## monoclinic ZrTiNb (space group C2/m)
r2SCAN results
EFG Vzz (Zr): 0.73 ×10²¹ V/m²
ηQ(Zr): 0.14
absolute value of eQV_zz/h at the zirconium nucleus: 3.09 MHz
highest-frequency Zr NQR line: 0.923 MHz
EFG Vzz (Ti): 2.14 ×10²¹ V/m²
ηQ(Ti): 0.07

## monoclinic CsAu2F7 (space group C2/c)
r2SCAN results
EFG Vzz (Cs): -2.01 ×10²¹ V/m²
ηQ(Cs): 0.78
absolute value of eQV_zz/h at the cesium nucleus: 0.167 MHz
highest-frequency Cs NQR line: 0.033 MHz

## tetragonal Sc5Mg2NiPd2 (space group P4/mbm)
r2SCAN results
EFG Vzz (Mg): -0.41 ×10²¹ V/m²
ηQ(Mg): 0.06
absolute value of eQV_zz/h at the magnesium nucleus: 1.98 MHz
highest-frequency Mg NQR line: 0.593 MHz
EFG Vzz (Pd): 6.58 ×10²¹ V/m²
ηQ(Pd): 0.90

## C19H15N3O (space group P-1)
r²SCAN+rVV10 results
EFG Vzz (O): 17.2 ×10²¹ V/m²
ηQ(O): 0.68
absolute value of eQV_zz/h at the oxygen nucleus: 10.7 MHz
highest-frequency O NQR line: 2.97 MHz